Simulation summary

## Nb-Ru-Cu-Al compound NbRuCuAl (space group Pmmm, No. 47), neutral copper vacancy, 32-atom simulation cell
DFT-PBEsol results
DOS within ~0.4 eV of EF: 0.569 states/eV per atom

## vanadium boride V3B2 (space group P4/mbm, No. 127)
DFT-PBEsol results
DOS within ~0.4 eV of EF: 0.396 states/eV per atom

## Nb2AlC MAX phase, boron atom occupying a carbon lattice site, 25% B doping
DFT (LDA) results
DOS within ~0.4 eV of EF: 0.376 states/eV per atom

## Si4GeSn3 (space group Cm, No. 8), neutral tin antisite on the germanium site, 32-atom simulation cell
DFT-r2SCAN results
DOS within ~0.4 eV of EF: 0.040 states/eV per atom